DFT results

- tetragonal Ti2TaNbNi2Al10 in No. 139: GAM average volume per atom 15 Å3/atom